DFT results

the Ca3MoO6(11-20) surface [R-3, no. 148] (terminated by O (out of CaO2) over 2 Ca, from the bulk band edges) was studied in DFT-r2SCAN, where its electron affinity equals 2.11 eV.

Within r2SCAN+U, the VO2(110) surface [Pca21, no. 29] (terminated by O over V, from the bulk band edges) is found to have an electron affinity of 5.00 eV.